Computed values

Formula  Space group  Case  lab value  Functional  Remark  Result
Zr3N4  I-43d  -  Zr3N4 (phase not stated): density 5.9 g/cm³  PBEsol  doubtful  theoretical density 5.065 g/cm³
Mn₂Rh₂SbPb₃  Pm  -  -  PBE  -  theoretical density 10.21 g/cm³; mean distance to the closest neighbouring atom 2.718 Å; cell parameter a 5.430 Å; lattice constant b 4.275 Å; unit cell dimension c 7.419 Å; ∠(a, c) of the conventional cell 90.01 deg
AlBAs₂  R3m  -  -  r2SCAN  -  theoretical density 4.258 g/cm³; mean distance to the closest neighbouring atom 2.184 Å; cell parameter a 3.694 Å; unit cell dimension c 18.58 Å; mean Al-site bond distance (CN = 4) 2.381 Å
InGa₅N₃Sb₃  Cm  -  -  PBEsol  -  theoretical density 6.161 g/cm³; mean distance to the closest neighbouring atom 2.145 Å; cell parameter a 18.97 Å; lattice constant b 3.233 Å; unit cell dimension c 7.776 Å; ∠(a, c) of the conventional cell 100.1 deg
K₂TaBiS₆  P4/mmm  -  -  LDA  -  theoretical density 4.384 g/cm³; mean distance to the closest neighbouring atom 2.649 Å; cell parameter a 4.976 Å; unit cell dimension c 10.11 Å; mean Bi-site bond distance (CN = 6) 2.565 Å
ordered In₀.₅Al₀.₅As₀.₅Sb₀.₅  P3m1  -  -  PBE  -  theoretical density 4.763 g/cm³; mean distance to the closest neighbouring atom 2.641 Å; cell parameter a 4.345 Å; unit cell dimension c 7.219 Å; mean In-site bond distance (CN = 4) 2.743 Å
Ga₃As₂Sb  I4̄m2  -  -  r2SCAN  -  theoretical density 5.384 g/cm³; mean distance to the closest neighbouring atom 2.503 Å; cell parameter a 4.125 Å; unit cell dimension c 17.43 Å; mean Ga-site bond distance (CN = 4) 2.524 Å
SnBi  P6₃/mmc  -  -  PBE  -  theoretical density 8.334 g/cm³; mean distance to the closest neighbouring atom 3.201 Å; cell parameter a 4.402 Å; unit cell dimension c 7.782 Å; minimum pair distance r_min around Bi sites 3.201 Å
AlVGe2  R3m  at 20 GPa  -  PBEsol  -  theoretical density 6.848 g/cm³; mean distance to the closest neighbouring atom 2.537 Å; shortest bond length from V to its first coordination sphere 2.558 Å; largest V–ligand distance in the first coordination shell 2.730 Å; ΔV/V -25.12 %
Sc₄Al₃N₇  R3m  -  -  r2SCAN  -  theoretical density 4.221 g/cm³; mean distance to the closest neighbouring atom 2.143 Å; cell parameter a 3.058 Å; unit cell dimension c 52.30 Å
GeSiN₂O  P1  P1 ordered phase, 71% dissimilar pairs  -  PBEsol  -  theoretical density 3.728 g/cm³; mean distance to the closest neighbouring atom 1.699 Å
Cr4MoN5  R-3m  -  -  PBE  -  theoretical density 6.735 g/cm³; mean distance to the closest neighbouring atom 2.079 Å; cell parameter a 2.945 Å; unit cell dimension c 36.82 Å; mean Cr-site bond distance (CN = 6) 2.079 Å
NbMoC₂  P4/mmm  -  -  r2SCAN  -  theoretical density 8.175 g/cm³; mean distance to the closest neighbouring atom 2.211 Å; cell parameter a 3.127 Å; unit cell dimension c 4.423 Å; mean Nb-site bond distance (CN = 6) 2.211 Å
AgLaI4  Pmc21  -  -  LDA  -  theoretical density 5.640 g/cm³; mean distance to the closest neighbouring atom 2.895 Å; cell parameter a 4.714 Å; lattice constant b 7.920 Å; unit cell dimension c 11.90 Å; mean Ag-site bond distance (CN = 7) 3.192 Å
NiCu  Cmmm  -  -  PBEsol  -  theoretical density 9.315 g/cm³; mean distance to the closest neighbouring atom 2.423 Å; cell parameter a 2.580 Å; lattice constant b 4.101 Å; unit cell dimension c 4.119 Å; mean Ni-site bond distance (CN = 14) 2.585 Å
alpha-cesium chloride  Pm3̄m  -  density 3.97 g/cm³ (cubic), a = 4.11 Å (CsCl type)  PBE  -  theoretical density 3.781 g/cm³; mean distance to the closest neighbouring atom 3.635 Å; cell parameter a 4.197 Å; mean Cl-site bond distance (CN = 8) 3.635 Å